Computed values

Task: estimate the ωB97M-V//r2SCAN+rVV10 result for the etch step *Ga + *NH2 + HF(g) + H2O(g) → *Ga-F + H2O(g) + NH3(g) (HF turning NH2 into NH3, with H2O as the proton's relay) on NH$_{2}$/NH$_{3}$-terminated GaN(0001) (3:1 ratio, one ligand on every top Ga) (1.05 nm² surface cell) (remark: not checked against measurements; includes a rearrangement after desorption; the polar slab has an unscreened field).
Answer: desorption energy of both gaseous products -1.13 eV

Task: estimate the harmonic transition-state theory on optB88-vdW//rev-vdW-DF2 result for the reaction SiH4* → SiH3* + H* on Si-terminated Mo3Si(110) precovered with 17.7 F per nm² (1.35 nm² cell) (remark: the same calculation in rev-vdW-DF2 missed its lab check on clean surfaces' barriers; the surface itself rearranges; the layer rearranges into a higher form than its reference, and a lower one may exist; the barrier may be too high, as the path starts above the reactants' lowest state).
Answer: log10 of the backward rate constant in s⁻¹ (300 °C, per site at unit coverages) 7.3

Task: estimate the r2SCAN+rVV10 result for a rearranged surface-fluorinated m-HfO$_{2}$($\bar{1}$11) slab bearing F, with HF adsorbed at an areal density of 3.1 nm⁻² (1.31 nm² surface cell) (remark: a rebuilt layer, which a real surface needn't reach).
Answer: mean Bader charge before the modification (lifted surface Hf bonded to 1 F of the added atoms) 2.77 e, mean Bader charge after the modification (lifted surface Hf bonded to 1 F of the added atoms) 2.83 e, mean length of the intact back bonds to O before the modification (lifted surface Hf bonded to 1 F of the added atoms) 2.038 Å and mean length of the intact back bonds to O after the modification (lifted surface Hf bonded to 1 F of the added atoms) 2.129 Å

Task: estimate the r2SCAN molecular dynamics result for one impact of a neutral 35 eV Ar atom on reconstructed bare β-Si$_{3}$N$_{4}$(0001) (incidence along the surface normal, lateral distance 1.78 Å to the N atom 0.8 Å below the top and 0.46 Å to the Si atom 1.9 Å below the top, slab temperature 0 K) (remark: one trajectory, not a mean).
Answer: kinetic energy of the atoms that stay (at the run's end, after 227 fs) 7.62 eV, gain in potential energy (at the run's end, after 227 fs) 6.36 eV and energy carried off by the damping that stands for the surrounding solid (at the run's end, after 227 fs) 17.33 eV

Task: estimate the HSE06 result for an oxygen–yttrium divacancy (VO–VY) in C-type Y$_{2}$O$_{3}$ (charge 0, spin 1/2, on the Y site with 6 O at a mean 2.28 Å, about C1 symmetry, nucleus: O with 3 Y at 2.14 to 2.19 Å, 3.27 Å from the atom with the most spin) (remark: this charge is never the stable one).
Answer: principal ¹⁷O hyperfine value (smallest in size) 0.32 MHz, principal ¹⁷O hyperfine value (middle in size) 0.51 MHz, principal ¹⁷O hyperfine value (largest in size) -9.03 MHz and core-polarization part of the isotropic ¹⁷O hyperfine coupling 2.58 MHz

Q: What does PBEsol give for a 4-atom Sn cluster on Mo(110), with half a layer of O in threefold hollows (2×1) (lowest form found, unreacted with the surface) (remark: the same calculation in r2SCAN+rVV10 missed its lab check; a larger cell may hold a lower, longer shape)?
A: The binding energy per atom against isolated adatoms (positive if bound) is -0.09 eV, the energy to detach one atom as an isolated adatom is -0.38 eV and the energy to split into adsorbed clusters of 2 and 2 atoms is -0.46 eV.

Q: What does HSE06 give for a tellurium–vacancy defect pair (TeAs–VGa) in zincblende GaAs in F$\bar{4}$3m (charge -1, spin 1/2, about Cs symmetry, nucleus: As with 4 Ga at 2.45 to 2.47 Å, 4.05 Å from the atom with the most spin) (remark: sensitive to the k-mesh; rough, as it's sensitive to the k-mesh)?
A: The quadrupole coupling eQVzz/h of ⁷⁵As is 9.62 MHz and the field-gradient asymmetry η is 0.53.

Q: What does r2SCAN give for an O atom (neighbours Ga at 1.82 Å (which has 4 O), Zn at 2.02 Å (3 O), In at 2.31 Å (6 O), In at 2.42 Å (6 O); 3.15 Å from the defect) at an O vacancy holding one H (charge +1; as H on metal; the missing O was bonded to 3 In and 1 Zn; nearest metals In at 1.8 Å, Zn at 2.0 Å, In at 2.2 Å, Ga at 3.5 Å and Zn at 3.7 Å) in amorphous indium gallium zinc oxide with an atomic ratio of In:Ga:Zn = 2:1:2 (remark: not checked against measurements; a learned potential made the glass; includes a lasting rearrangement of the glass; without the cell's charged background, about 0.2 eV higher per unit of positive charge; with the core hole its sign may differ)?
A: The initial-state O 1s binding-energy shift (relative to its element's mean in the defect-free film) is 0.23 eV and the initial-state O 1s binding-energy shift (relative to the same atom without the defect) is 0.70 eV.